Computed values

When RhCo3 (P-6m2) is calculated with HSE06, the density of states within about 0.2 eV of the Fermi energy is 0.377 states/eV per atom, the spin polarization P close to the Fermi level is -23.99 % and the maximum site-projected spin moment is 2.147 μ_B.
We ran HSE06 on FeCo2Ni (I-4m2) (+1.6% biaxial strain in the (001) plane) and found that its density of states within about 0.2 eV of the Fermi energy is 0.305 states/eV per atom, its spin polarization P close to the Fermi level is -34.08 % and its maximum site-projected spin moment is 3.270 μ_B.